formula & symmetry & case & measured & functional & remark & calculated bandgap [eV] \\
\hline
CdMgSTe & Pmm2 & -2.25% biaxial strain parallel to (100) & - & HSE06 & - & 1.7 \\
Ag3Zn2 & C2/m & - & - & PBEsol & - & 0.0 \\
YCoIrGe2 & I-4m2 & - & - & r2SCAN-L & - & 0.0 \\
OII-HfO2 & - & - & HfO2 (monoclinic, P21/c): band gap 5.7 eV & HSE06 & - & 4.9 \\
Fe2NiRu5 & I4/mmm & - & - & r2SCAN & - & 0.0 \\
Hg2Zn2SSe3 & R3m & - & - & r2SCAN & doubtful: the gap is so narrow that the bands may be crossed or inverted & 0.1 \\
Ag2Al2TeSe3 & C2 & - & - & rSCAN & - & 1.6 \\
tetragonal Rh2CoSb & - & - & - & HSE06 & - & 0.0 \\
ScNb3 & P63/mmc & - & - & PBEsol & - & 0.0 \\
delafossite YCuO2 & R-3m & +2% uniaxial strain along [11-20], other dimensions held & unstrained YCuO2 (phase not stated): optical gap 3.5 eV & HISS & - & 4.4 \\
SrMgZn2Si2 & P-3m1 & - & - & r2SCAN & - & 0.0 \\
γ-Ge3N4 & - & - & - & MN15 & - & 5.2 \\
NiPd5Ag2 & P2/m & with the lattice vectors of Pd5PtAg2 & - & HSE06 & - & 0.0 \\
BiSbSe3 & Pmn21 & - & - & r2SCAN+D3(BJ) & - & 1.0 \\
Rb4AlGa3Si2Ge2 & Imm2 & - & - & HSE06 & doubtful: the k-mesh, or the interpolation on it, may be too coarse & 0.5 \\
LuTaSe4 & P2/c & - & - & HSE03 & - & 1.0 \\
Ca3Hf3Sb2P4 & P-1 & - & - & optB86b-vdW & - & 0.0 \\
Cs2Sr2PBi & P4mm & -1.5% biaxial strain parallel to (100) & - & PBEsol & - & 1.0 \\
Zn2Hg2SeTe3 & P3m1 & (10-10)-plane biaxial strain: -2.4%, cell clamped out of plane & - & HISS & - & 0.7 \\
Y2SiS & C2/m & - & - & HSE06 & - & 0.0 \\
TiTaMnRu & Cmm2 & - & - & AM05 & - & 0.0 \\
Ca2BiTaO6 & R-3 & - & - & LDA & - & 2.3 \\
Al2B4N3P3 & C222 & - & - & r2SCAN+D4 & - & 0.6 \\
RbLi2ScSb2 & P-3m1 & - & - & HSE03 & - & 0.8 \\